ordered In0.8Al0.2P0.2Sb0.8 (R3m), neutral phosphorus on the indium site (site 2 of 4), 30-site supercell by LDA (remark: doubtful: the average over energy may be far from the value at the Fermi level itself, and can even change the other way) → density of states N(E) averaged over approximately E_F ± 0.4 eV 0.126 states/eV per atom
In5Al (Cmmm) by r2SCAN+SOC → atomic volume 25 A^3/atom
YRh2PtB (P2/m), zirconium replacing yttrium, 1 of 6 replaced by MACE-MPA-0 (machine-learned potential) → substitutional energy 0.5 eV
Ti4In9Hg (Pm), middle dopant pair by r2SCAN (remark: doubtful: the reference from which the result counts may be unsound) → binding energy E_b of the defect pair (negative for attraction) -0.004 eV
lithium niobate-type ZnGeO3, silver replacing zinc, 1 of 14 replaced by PBEsol → calculated largest gap near E_F 0.788 eV, calculated energy separation between the highest filled and lowest empty states 0.000 eV
D022 TaAl3, manganese replacing tantalum, x_Mn = 20% by r2SCAN → cell parameter a 3.834 Å, cell length c 8.414 Å, average distance from the dopant site to its 12 nearest neighbors 2.771 Å, per-atom volume change ΔV/V_0 -1.179 %
Sc2TiAs3 (I4/mmm) by PBEsol → density of states N(E) averaged over approximately E_F ± 0.2 eV 0.414 states/eV per atom, VRH shear modulus G 62.36 GPa, Hill Young's modulus E_H 155.7 GPa, elastic stiffness c11 179.3 GPa, elastic stiffness c12 95.44 GPa, elastic stiffness c13 32.37 GPa
Ti8C5 (R-3m), silicon replacing carbon (site 3 of 3), 1 of 10 replaced by r2SCAN (remark: doubtful: the average over energy may be far from the value at the Fermi level itself, and can even change the other way) → density of states N(E) averaged over approximately E_F ± 0.4 eV 0.501 states/eV per atom
ZnTiO3 (P-1), (100) facet, 9.9 Å thick layer by PBEsol → γ_surf 0.5 J/m^2
MnNi5 (Cmmm) by MEAM (force field) (remark: without LO-TO splitting) → highest-frequency Γ mode without LO–TO splitting 317 cm⁻¹
Hf2Fe3Sn (P63/mmc), (10-10) facet, 8.8 Å thick layer by HSE06 → magnetization M 1.1 μB/atom
WMo2Cr (F-43m), (110) surface, 4.3 Å film by PBEsol → magnetization M 0.0 μB/atom
Zr3Au (P4/mmm), (110) facet, 11.3 Å thick layer by r2SCAN → density of states N(E) averaged over approximately E_F ± 0.2 eV 1.122 states/eV per atom
Ti5GeSi2 (Fmmm), neutral titanium vacancy (11-fold site), 32-atom host supercell, chemical potentials taken from the elemental phases by r2SCAN+SOC (remark: doubtful: it includes the strain energy of another functional's geometry) → formation energy 2.9 eV
ordered SrZnGe0.5Sn0.5 (P-6m2) by r2SCAN → E_f -0.6 eV/atom
ordered InP0.8Sb0.2, (010) surface slab, thickness ≈ 11 Å, indexed as {110} in the underlying cubic cell by HSE06 → calculated lowest direct band-gap energy E_dir 1.140 eV
Zn2SnO4 (Cmmm) by SevenNet-0 (machine-learned potential) → atomic volume 12 A^3/atom
Ti4Pt3NiGe4 (Amm2), antimony replacing germanium (next to 4 Pt), 1 of 8 replaced by r2SCAN+SOC → substitutional energy 0.9 eV
LaScSe2 (R-3m), (11-20) surface, 15.9 Å film by r2SCAN → density of states N(E) averaged over approximately E_F ± 0.2 eV 0.652 states/eV per atom
Zr6C2N (P42/mnm), (110) facet, 7.7 Å thick layer by HISS → calculated bandgap 0.0 eV
Pt5Ag7 (Pm), neutral platinum vacancy (site 1 of 5), 36-site supercell by HISS → density of states N(E) averaged over approximately E_F ± 0.4 eV 0.299 states/eV per atom
HfZr4TiN6 (Pm) by r2SCAN → cell parameter a 5.546 Å, lattice constant b 3.200 Å, cell length c 7.834 Å
Hf2Si (I4/mcm), tungsten replacing hafnium, 1 of 16 replaced by r2SCAN → cell parameter a 6.496 Å, cell length c 5.168 Å, average distance from the dopant site to its 15 nearest neighbors 3.119 Å, per-atom volume change ΔV/V_0 -1.917 %
In2GeSTe2 (I4mm), (110) surface, 8.9 Å film by r2SCAN (remark: doubtful: the cell's symmetry or starting geometry may have kept it from a lower structure) → WF 4.3 eV
ZnIn2GeN4 (I-42m) by PBEsol → E_f -0.1 eV/atom
WMo3S4Te4 (P-6m2), Bi substituting for S (next to 3 Mo), 1 in 16 by LDA → calculated energy separation between the highest filled and lowest empty states 0.000 eV
AgCu2PS4 (Pmn21), selenium replacing sulfur (site 1 of 3), 1 of 16 replaced by r2SCAN → cell parameter a 7.656 Å, lattice constant b 6.310 Å, cell length c 6.185 Å, average distance from the dopant site to its 4 nearest neighbors 2.419 Å, per-atom volume change ΔV/V_0 1.132 %
Hf2NbS3Te3 (P3m1) by r2SCAN+D3(BJ) → cell parameter a 3.683 Å, cell length c 19.18 Å
Ba3FeNb2O9 (P-3m1) by PBEsol → density of states N(E) averaged over approximately E_F ± 0.4 eV 0.179 states/eV per atom, spin polarisation near the Fermi level -98.93 %, VRH shear modulus G 80.77 GPa, Hill Young's modulus E_H 206.5 GPa, elastic stiffness c11 268.8 GPa, elastic stiffness c12 101.7 GPa
V2Pd3 (I4/mmm), (110) surface, 7.6 Å film by r2SCAN (remark: doubtful) → mean nearest-neighbour (NN) spacing 2.643 Å, film thickness (nucleus to nucleus) 5.899 Å, smallest interatomic separation 2.613 Å
LiO (Pnma), (001) facet, 12.3 Å thick layer by MACE-MPA-0 (machine-learned potential) → γ_surf 0.8 J/m^2
Mg6RhAg2 (P-3m1), neutral silver on the magnesium site (next to 4 Ag, 7 Mg and 3 Rh), 36-site supercell by r2SCAN → mean outward NN displacement Δr around the defect -0.009 Å, displacement d_max of the most displaced host atom 0.072 Å